r2SCAN predicts that HfRh₂Zn intermetallic [Immm, No. 71] has a density of states within about 0.4 eV of the Fermi level of 0.251 states/eV per atom.